Calculated properties

1. wurtzite AlN (space group P63mc), C on N's site next to interstitial H, charge -1, spin 1/2, about Cs symmetry, nucleus: H with 1 C at 1.76 Å and 1 Al at 1.80 Å, part of the defect and with the most spin: HSE06 (remark: this charge is never the stable one) ¹H HFC A_xx (principal value of smallest magnitude) 692 MHz, middle principal ¹H HFC value by magnitude 692 MHz, ¹H principal hyperfine coupling constant (largest in magnitude) 711 MHz